{"compound": "monoclinic CaMgHg2Zn3S7", "space_group": "Cm", "system": "at 2 GPa", "method": "PET-MAD-S 1.6 (machine-learned potential)", "atomic volume [Å3/atom]": 22.5}
{"compound": "Ag3TlZrS4", "space_group": "P-43m", "system": "-0.5% biaxial strain in the (001) plane", "method": "HSE06 hybrid DFT", "calculated energy band gap [eV]": 2.88}
{"compound": "HgSnBi", "space_group": "I4mm", "method": "DFT (PBEsol)", "atomic volume [Å3/atom]": 26.7}
{"compound": "tetragonal Be2Cd3SSe4", "space_group": "I-4m2", "method": "HSE06 hybrid DFT", "atomic volume [Å3/atom]": 23.0}
{"compound": "rhombohedral Cu2Cr3TaS8", "space_group": "R-3m", "method": "r2SCAN meta-GGA", "remark": "not the ground state", "atomic volume [Å3/atom]": 17.6}
{"compound": "PdAu2", "space_group": "C2/m", "method": "HSE06 hybrid DFT", "calculated energy band gap [eV]": 0.00}
{"compound": "tetragonal Rb2MgH4", "space_group": "I4/mmm", "method": "DFT (PBEsol)", "elastic constant C33 [GPa]": 35.94, "elastic constant C44 [GPa]": 10.82, "Hill-averaged Poisson ratio": 0.207, "isotropic aggregate VP [km/s]": 3.852, "transverse wave speed cT in a polycrystalline solid [km/s]": 2.343, "θD^el [K]": 300.2}
{"compound": "rhombohedral Fe3Ni", "space_group": "R-3m", "method": "RPA@PBEsol", "remark": "doubtful: it includes the strain energy of another functional's geometry", "enthalpy of formation [eV/atom]": -0.06}
{"compound": "wurtzite zinc selenide", "space_group": "P63mc", "system": "+3% strain along the [11-20] axis, no transverse cell relaxation", "method": "GLLB-SC", "reciprocal of the direction-averaged inverse hole effective mass [m0]": 0.285, "experimental value": "unstrained ZnSe (zincblende, F-43m): hole mass = 0.6 m_e"}
{"compound": "W3SiC", "space_group": "Cmcm", "method": "DFT (PBEsol)", "theoretical density [g/cm3]": 15.10, "mean NN distance [Å]": 2.182, "lattice parameter along the a axis [Å]": 3.032, "length of lattice vector b [Å]": 10.76, "cell length c [Å]": 7.973, "⟨d⟩ from the W site to its 2 NNs [Å]": 2.095}
{"compound": "monoclinic Fe3Ir5CoNi", "space_group": "Pm", "method": "PET-OMat-S (machine-learned potential)", "remark": "without LO-TO splitting", "highest phonon wavenumber at q = 0 (without LO–TO splitting) [1/cm]": 236}
{"compound": "tetragonal NbMnNi2", "space_group": "I4/mmm", "method": "DFT (PBEsol)", "remark": "without LO-TO splitting", "highest phonon wavenumber at q = 0 (without LO–TO splitting) [1/cm]": 265}
{"compound": "tetragonal Na2Bi2O2SSe", "space_group": "P4mm", "method": "SevenNet-l3i5+D3(BJ) (machine-learned potential)", "remark": "without LO-TO splitting", "highest phonon wavenumber at q = 0 (without LO–TO splitting) [1/cm]": 460}
{"compound": "Cu2Sc2Se2TeS", "space_group": "P1", "method": "HSE06 hybrid DFT", "calculated energy band gap [eV]": 1.11}
{"compound": "cubic Ni7Si", "space_group": "Fm-3m", "method": "DFT-LDA", "remark": "doubtful: it includes the strain energy of another functional's geometry", "enthalpy of formation [eV/atom]": -0.25}
{"compound": "monoclinic C10H4F3NO2S", "space_group": "P21/c", "system": "at 8 GPa", "method": "PET-OMat-S+D3(BJ) (machine-learned potential)", "remark": "without LO-TO splitting", "highest phonon wavenumber at q = 0 (without LO–TO splitting) [1/cm]": 3309}
{"compound": "L10 CoPd", "method": "DFT-LDA", "atomic volume [Å3/atom]": 12.3}
{"compound": "monoclinic CsRbPdSe2", "space_group": "C2/m", "system": "ordered, space group C2/m, 43% unlike pairs", "method": "HSE06 hybrid DFT", "atomic volume [Å3/atom]": 31.3}
{"compound": "tetragonal B7NP6", "space_group": "I-4m2", "system": "(001)-plane biaxial strain: +3%", "method": "DFT (PBEsol)", "atomic volume [Å3/atom]": 11.2}
{"compound": "orthorhombic Sc4AsSe3", "space_group": "Cmmm", "system": "under uniaxial strain of +1.5% in the [010] direction", "method": "r2SCAN meta-GGA", "longest Se bond length in the first coordination shell [Å]": 2.885, "avg. transverse strain εT [%]": -0.199}
{"compound": "C2N2O6S2", "space_group": "C2/c", "system": "at 6 GPa", "method": "rVV10", "remark": "without LO-TO splitting", "highest phonon wavenumber at q = 0 (without LO–TO splitting) [1/cm]": 1651}
{"compound": "orthorhombic Co2Pt2NiAl5", "space_group": "Amm2", "system": "under uniaxial strain of -1.2% in the [010] direction", "method": "r2SCAN meta-GGA", "remark": "doubtful", "largest local magnetic moment (spin contribution) [Bohr magnetons]": 1.013}
{"compound": "C8H8N18O8", "space_group": "P-1", "system": "+1% biaxial strain in the (001) plane", "method": "rVV10", "reciprocal of the direction-averaged inverse hole effective mass [m0]": 5.134, "energy relative to the unstrained structure [meV/atom]": 0.239, "average in-plane stress (tensile positive) [GPa]": 0.374}
{"compound": "trigonal In3Al2BP6", "space_group": "P3m1", "system": "at 1.5 GPa", "method": "OFR2", "atomic volume [Å3/atom]": 21.1}